Simulation summary

amorphous InGaZnO₄ slab bearing 6.9 OH per square nanometer of surface, band of the torsion of CH3 bonded to C (mixed with the skeletal bend at N bonded to two C and Si; one mode per cell) at the reacting site before the step O-SiH2(NEt2)* + H2O → O-SiH2(OH)* + HNEt2 (earlier: SiH2(NEt2)2 binds at O-H and loses NEt2 as HNEt2), slab model with a cell area of 1.2 nm² / PBEsol (remark: not checked against measurements; one small patch, and a learned potential made the glass) / infrared intensity (per cell, field normal to the surface) 0.1 km/mol
zinc-blende indium phosphide (F4̄3m), Sn-on-In substitution paired with P on the In site, ground-state configuration in each charge state / HSE06 / relaxation volume (charge +1, Fermi level at the valence band top) -10.2 Å³ / relaxation volume (charge +1, Fermi level at the conduction band bottom) 4.0 Å³ / slope of the formation energy with tensile biaxial strain in the (001) plane (charge +1, Fermi level at the valence band top, minimum over orientations) 30 meV/% / slope of the formation energy with tensile biaxial strain in the (001) plane (charge +1, Fermi level at the valence band top, maximum over orientations) 46 meV/% / slope of the formation energy with tensile strain under uniaxial stress along [110] (charge +1, Fermi level at the valence band top, minimum over orientations) -22 meV/% / slope of the formation energy with tensile strain under uniaxial stress along [110] (charge +1, Fermi level at the valence band top, maximum over orientations) 54 meV/%
all-amorphous SiO₂-on-InGaZnO₄ stack, O atom (bonded to 2 Ga at 1.81 to 1.85 Å and 2 Zn at 2.18 to 2.27 Å; 3.3 Å from the defect's centre; 3.5 Å into the amorphous InGaZnO4 from the interface) at an O vacancy with added Cl (charge +1; 2.5 Å into the amorphous InGaZnO4 from the interface) in a stack / HSE06 ΔSCF (remark: atoms' shifts narrowly missed their lab check; one small model of the interface; includes a wider rearrangement of the stack) / core-level O 1s binding-energy shift (relative to the same atom without the defect) 0.47 eV
[Sn(C₂H₃O₂)(OH)(H₂O)] in aqueous solution, distorted trigonal pyramidal, singlet, ligand bound by 1 carboxyl O; ligand, in any protonation state: acetate / B3LYP-D4/C-PCM with no outer waters / O-H bond length of the most positive H 0.972 Å / zero-point energy 228.3 kJ/mol / coordination number of Sn 3